When the reaction Mo((CH3)3CN)2(N(CH3)2)2* → Mo((CH3)3CN)2(CH3NCH2)(N(CH3)2)* + H* on Mo(110) precovered with 3.4 C2H5 per nm² (1.75 nm² of surface per periodic cell) is calculated with rev-vdW-DF2 (remark: this method missed its lab check on clean surfaces' barriers; the layer rearranges into a higher form than its reference, and a lower one may exist), the activation barrier from the adsorbed reactant is 0.47 eV, the energy of the transition state relative to the gas-phase reactant is -1.81 eV and the energy of the transition state less that on the clean surface, both relative to the gas is 2.45 eV.
When the splitting of adsorbed H2 into 2 adsorbed hydrogen atoms on the ruthenium (10-15) surface carrying 2.4 cyclopentadienyl groups per square nanometer (1.69 nm² of surface per periodic cell) is calculated with r2SCAN+rVV10//rev-vdW-DF2 (remark: the same calculation in rev-vdW-DF2 missed its lab check on clean surfaces' barriers; the search may have missed a lower arrangement of the layer; the top lies below the separated reactants or products), the activation barrier from the adsorbed reactant is -0.01 eV, the reverse activation barrier from the separately adsorbed products is 0.70 eV and the energy of the transition state relative to the gas-phase reactant is -0.71 eV.